- B19 IrW, +1.6% biaxial strain in the (001) plane, other dimensions held: PET-OMat-S (machine-learned potential) (remark: without LO-TO splitting) highest zone-center phonon frequency 174 cm⁻¹
- TiSc$_2$C$_2$ (space group No. 15): MACE-MPA-0 (machine-learned potential) (remark: without LO-TO splitting) highest zone-center phonon frequency 584 cm⁻¹